DFT results

At the r2SCAN level, tetragonal Hf4FeBi2 (I4/mcm) shows a bulk modulus of 84 GPa.